Na6SrI8 [Fm-3m] by r2SCAN+rVV10 -> ΔH_f -1.56 eV/atom
AlTi4Se4S4 [F-43m] by r2SCAN -> average QTAIM atomic volume of Al 6.4 Å3, average QTAIM atomic volume of Ti 9.7 Å3, average QTAIM atomic volume of Se 30.5 Å3, average QTAIM atomic volume of S 27.7 Å3
tetragonal NbP2Si2Ti [P4mm] by r2SCAN -> ΔH_f -0.72 eV/atom
monoclinic Ba2CeP4Pa [P2/m] by HSE06 -> computed direct band gap 0.63 eV
monoclinic Al4BaSe7 [Pc] by r2SCAN+rVV10 -> mean Bader effective charge Q_B of Ba 1.57 e, mean Bader effective charge Q_B of Al 2.22 e, mean Bader effective charge Q_B of Se -1.49 e
rhombohedral Cu2IrK2O6 [R-3m] by r2SCAN -> computed SOC-corrected band gap 0.00 eV
orthorhombic CoGa6Rh5 [Immm] by r2SCAN -> density of states at the Fermi level 0.34 per eV per atom
monoclinic AcCs2O12Pu3 [C2/m] by r2SCAN -> d_NN(Pu–O) 1.79 Å, d_NN(Ac–O) 2.65 Å, d_NN(Cs–O) 2.93 Å
rhombohedral Cl6MnNiRb2 [R-3m] by r2SCAN+U+rVV10 -> cell volume per atom 24.6 Å³ per atom
triclinic C10H10N2S6 [P-1] by r2SCAN+rVV10 -> C 2p electron count per atom (filled states) 2.7, occupied C 2p band center relative to the valence band maximum -5.53 eV, H 1s electron count per atom (filled states) 0.7, occupied H 1s band center relative to the valence band maximum -5.41 eV, N 2p electron count per atom (filled states) 3.2, occupied N 2p band center relative to the valence band maximum -6.86 eV
tetragonal F8Fr3Mo [I-42m] by r2SCAN+U -> m*_DOS (electrons) 2.2 m_e, N_c at room temperature 8.1e+19 cm⁻³, separation between the lowest conduction band and the next one of the same spin 0.63 eV, energy offset to the CBM of the other spin channel 0.41 eV, effective hole mass 19 m_e, hole density-of-states effective mass 12 m_e
monoclinic Ce2NdS6Tl3 [C2/m] by HSE06 (remark: 4f levels left out) -> computed band gap E_g 2.41 eV
monoclinic N2S2Sr5 [C2/m] by r2SCAN + spin-orbit coupling -> spin-orbit-induced spin splitting in the valence band 0.00 meV, α (VB spin splitting) 0.00 eV Å, conduction-band spin splitting Δ_c 0.00 meV, spin-splitting coefficient α_CB 0.00 eV Å
tetragonal Ga3Pt12Sn [P4/mmm] by r2SCAN -> small-sphere absorption in water over the 400–700 nm range 9.2 μm²/μm³, small-sphere absorption in water over the 700–1350 nm range 2.3 μm²/μm³
CaAg2Ga6 [Immm] by r2SCAN -> Ca 3d partial density of states at the Fermi level per eV per Ca atom 0.22, Ag 4d partial density of states at the Fermi level per eV per Ag atom 0.12, Ga 4s partial density of states at the Fermi level per eV per Ga atom 0.042, Ga 4p partial density of states at the Fermi level per eV per Ga atom 0.40
C15H12BrFN2O4 [P1] by r2SCAN+rVV10 shifted to the HSE06 gap -> zero-frequency electronic refractive index 1.76, electronic dielectric constant 3.11, refractive index at 589 nm 1.80, birefringence Δn at long wavelengths 0.255, birefringence Δn at 589 nm 0.284, V-number 26
Sc2Zn3Al [P63/mmc] by r2SCAN -> Zn NQCC (absolute value) 8.33 MHz, highest zero-field quadrupole resonance frequency of the Zn nuclei 2.50 MHz, EFG V_zz (Al) 1.06 ×10²¹ V/m², electric field gradient asymmetry η at the aluminum nucleus 0.00, Al NQCC (absolute value) 3.76 MHz, highest zero-field quadrupole resonance frequency of the Al nuclei 1.13 MHz
monoclinic GaSbY4 [C2/c] by r2SCAN -> Y spin moment magnitude (with SOC) 0.26 μ_B, net spin moment with SOC 2.55 μB per formula unit
MnP-type PdSn by r2SCAN -> hyperbolic window width 0.00 eV, average interband ε₂ between 800 and 2500 nm 31
monoclinic MgF2·2H2O [C2/m] by r2SCAN+rVV10 -> O NQCC (absolute value) 9.17 MHz, highest zero-field quadrupole resonance frequency of the O nuclei 2.55 MHz, EFG V_zz (H) 3.58 ×10²¹ V/m², electric field gradient asymmetry η at the hydrogen nucleus 0.14, H NQCC (absolute value) 0.247 MHz, highest zero-field quadrupole resonance frequency of the H nuclei 0.194 MHz
YSb4Te7 [P-3m1] by r2SCAN+rVV10 -> reflection dip wavelength λ_dip 480 nm, reflectance R(λ_dip) 57 %
monoclinic FeMo2NaO8 [C2/c] by r2SCAN+U -> m*_DOS (electrons) 8.3 m_e, N_c at room temperature 6e+20 cm⁻³, separation between the lowest conduction band and the next one of the same spin 0.00 eV, effective hole mass 13 m_e, hole density-of-states effective mass 8.1 m_e, effective DOS N_v (T = 300 K) 5.7e+20 cm⁻³
hexagonal Al12Ca2Pd7 [P-6] by r2SCAN -> Re ε_r at 633 nm wavelength -3.3, imaginary dielectric function ε_2(633 nm) 18
triclinic CaNiO8P2Sr [P-1] by r2SCAN+U -> mean Bader effective charge Q_B of Sr 1.71 e, mean Bader effective charge Q_B of Ca 1.62 e, mean Bader effective charge Q_B of Ni 1.40 e, mean Bader effective charge Q_B of P 3.86 e, mean Bader effective charge Q_B of O -1.56 e